DFT results

## polar Pca2₁ HfO₂ with cation-site fractions of 3.12% Sr and 3.12% W, fully relaxed, one Hf₃₀SrWO₆₄ SQS, uniform shift-across (SA) switching path through Pbcm, O passing through the cation planes
HSE06 on r²SCAN+rVV10 geometries results
remark: not checked against measurements
ferroelectric switching energy barrier: 187.1 meV per formula unit

## Y- and H-doped o-ZrO₂ (Pca2₁), Y on 6.25% of cation sites and H on 3.12% of anion sites, fully relaxed, one Zr₃₀Y₂O₆₂H₂ SQS, uniform shift-across (SA) switching path through Pbcm, O passing through the cation planes
r²SCAN+rVV10 results
remark: not checked against measurements
ferroelectric switching energy barrier: 125.4 meV per formula unit
energy of the polarization-reversed state with respect to the starting state, for a fixed dopant arrangement: 0.0 meV per formula unit
spontaneous polarisation along c, taken as half the switched charge: 65.6 μC/cm2

## polar orthorhombic (Pca21) ZrO2 with La on 6.25% of the cation sites and compensating vacancies on 1.56% of the O sites, (001) film at -3% biaxial strain, one quasi-random Zr30La2O63 cell, uniform polarization reversal with oxygen crossing the cation planes, through Pbcm
LDA results
remark: not checked against measurements
ferroelectric switching energy barrier: 97.7 meV per formula unit
energy of the polarization-reversed state with respect to the starting state, for a fixed dopant arrangement: 5.7 meV per formula unit
spontaneous polarisation along c, taken as half the switched charge: 64.7 μC/cm2

## In-doped wurtzite GaN with In on 8.33% of cation sites, (0001) epitaxial film, biaxial strain of -1%, alloy modelled by one Ga₄₄In₄N₄₈ SQS, spatially uniform P reversal passing through hexagonal BN-like layers
PBEsol results
remark: not checked against measurements
ferroelectric switching energy barrier: 590.0 meV per formula unit
energy of the polarization-reversed state with respect to the starting state, for a fixed dopant arrangement: 0.0 meV per formula unit
spontaneous polarisation along c, taken as half the switched charge: 135.1 μC/cm2

## Hf₀.₅Zr₀.₅O₂:Si (polar orthorhombic, Pca2_1) with Si on 6.25% of cation sites and 1.56% of O sites vacant, the vacancies uncompensated, zero external stress, one special quasi-random Hf₁₅Zr₁₅Si₂O₆₃ cell, domain-wall-free switching with interchange of the spacer and polar layers
r2SCAN results
remark: not checked against measurements
ferroelectric switching energy barrier: 30.4 meV per formula unit
energy of the polarization-reversed state with respect to the starting state, for a fixed dopant arrangement: 9.9 meV per formula unit
spontaneous polarisation along c, taken as half the switched charge: 35.9 μC/cm2

## polar orthorhombic (Pca21) HfO2 with Y on 6.25% of the cation sites and W on 3.12% of the cation sites, stress-free, one quasi-random Hf29Y2WO64 cell, uniform polarization reversal through the tetragonal structure
LDA results
remark: not checked against measurements
ferroelectric switching energy barrier: 60.3 meV per formula unit
energy of the polarization-reversed state with respect to the starting state, for a fixed dopant arrangement: -5.9 meV per formula unit
spontaneous polarisation along c, taken as half the switched charge: 55.9 μC/cm2

## Pca21-phase ZrO₂ with scandium on 6.25% of its cation sites, 1.56% of its O sites vacant to compensate and a further 3.12% vacant without compensation, zero stress, single Zr₃₀Sc₂O₆₁ SQS, homogeneous polarization switching via the tetragonal phase
r2SCAN results
remark: not checked against measurements; probably an upper bound
ferroelectric switching energy barrier: 30.7 meV per formula unit

## polar orthorhombic ZrO₂ (space group 29) with cation-site Zn at 3.12% and compensating O vacancies on 1.56% of the O sublattice, +2% biaxially strained (111) film, disorder represented by a single Zr₃₁ZnO₆₃ SQS, concerted polarization flip along the tetragonal pathway
HSE06 on r²SCAN+rVV10 geometries results
remark: not checked against measurements
ferroelectric switching energy barrier: 13.5 meV per formula unit

## wurtzite GaN with Li on 16.7% of the cation sites and Ta on 16.7% of the cation sites, stress-free, one quasi-random Ga32Li8Ta8N48 cell, lowest unconstrained path found for polarization reversal in 48 formula units
HSE06 on r²SCAN+rVV10 geometries results
remark: not checked against measurements
ferroelectric switching energy barrier: 61.1 meV per formula unit

## wurtzite-type AlN containing Hf at 6.25% of cation sites and charge-balancing cation vacancies at 2.08% of cation sites, (0001)-oriented film at +1% biaxial strain, single Al₄₄Hf₃N₄₈ special quasirandom structure, lowest unconstrained polarization-switching path found for 48 formula units
LDA results
remark: not checked against measurements
ferroelectric switching energy barrier: 77.7 meV per formula unit

## wurtzite-type ZnO containing Al at 12.5% of cation sites and charge-balancing cation vacancies at 6.25% of cation sites, zero external stress, single Zn₃₉Al₆O₄₈ SQS cell, concerted ferroelectric switching via layered hexagonal geometry
PBEsol results
remark: not checked against measurements
ferroelectric switching energy barrier: 68.0 meV per formula unit
energy of the polarization-reversed state with respect to the starting state, for a fixed dopant arrangement: -3.7 meV per formula unit

## polar orthorhombic (Pca21) ZrO₂ with N on 3.12% of the anion sites and F on 3.12% of the anion sites, stress-free Zr₃₂O₆₀N₂F₂ supercell, uniform polarization switching through the Pbcm phase, oxygen passing through the cation planes
LDA results
remark: not checked against measurements
ferroelectric switching energy barrier: 137.2 meV per formula unit
energy of the polarization-reversed state with respect to the starting state, for a fixed dopant arrangement: 8.1 meV per formula unit
spontaneous polarisation along c, taken as half the switched charge: 64.9 μC/cm2